CdInGeAsSeCl2 (P-3m1) by DFT (r2SCAN) → formation energy -0.8 eV per atom
SiO2 (No. 15) by PBE0 → formation energy -2.9 eV per atom; vs lab value: SiO2 (alpha quartz, P3121): formation enthalpy -910.94 kJ/mol
BePdSe2 (P-4m2) by DFT (r2SCAN) → formation energy -0.6 eV per atom
MgZn4Se5 (No. 156) by DFT (r2SCAN) → formation energy -1.0 eV per atom
Na2ZnSn4Ge (No. 9) by DFT (r2SCAN) → formation energy -0.2 eV per atom
Rb3B3C12N3H2 (No. 150) by DFT (r2SCAN) → formation energy -0.4 eV per atom
LaPtSi2 (No. 63) by DFT (r2SCAN) → formation energy -1.1 eV per atom
Mg3Ti2AlB12 (P6mm) by DFT (r2SCAN) → formation energy -0.5 eV per atom